- wurtzite GaN in P63mc, Al on Ga's site next to a vacancy of Ga, charge -2, spin 1/2, about C1 symmetry, nucleus: Ga with 4 N at 1.94 to 1.96 Å, 4.74 Å from the atom with the most spin: r2SCAN on HSE06 geometries (remark: the isotropic part lacks core polarization; in a test radical the isotropic part was over 25% off the all-electron value) isotropic hyperfine parameter a(⁶⁹Ga) 7.11 MHz, anisotropic part (A∥ − a_iso)/2 of the ⁶⁹Ga hyperfine interaction 1.99 MHz